Calculated properties

bixbyite indium oxide (space group #206), H interstitial paired with Zn replacing In (Hᵢ–Zn(In)), charge +1, spin 1/2, on the In site with 6 O at a mean 2.19 Å, about C1 symmetry, nucleus: In with 6 O at 2.13 to 2.29 Å, 4.79 Å from the atom with the most spin by HSE (remark: the sign means little, as η is near 1) → CQ(¹¹⁵In) -96.8 MHz, asymmetry parameter of the electric-field-gradient (EFG) tensor 0.97
IGZO (InGaZnO₄) (space group #10), Li replacing Zn paired with F replacing O (Li(Zn)–F(O)), Ga and Zn ordered in rows, charge +2, spin 1, on the O site with 3 In and 1 Zn at a mean 2.12 Å, about C1 symmetry, nucleus: In with 6 O at 2.14 to 2.23 Å, 4.56 Å from the atom with the most spin by PBEsol on HSE06 geometries → CQ(¹¹⁵In) 154 MHz, net unpaired spin inside the atomic Voronoi polyhedron 0.000 electrons